monoclinic HfO2 in P2_1/c, Cu interstitial defect next to a Sc-on-Hf substitution, charge +1, spin 1/2, about C1 symmetry, nucleus: O with 1 Cu at 1.93 Å and 3 Hf at 2.15 to 2.21 Å, 1.93 Å from the atom with the most spin by HSE06 → net p spin on the atom (in its PAW sphere) 0.073 electrons